First-principles data

| formula | space group | case | theory | remark | hole effective mass (harmonic mean over directions) [m_e] |
|---|---|---|---|---|---|
| Ba₂KO₆I | #148 | ε = +1.6% along [112̄0], all other strain components zero | r2SCAN | doubtful | 2.569 |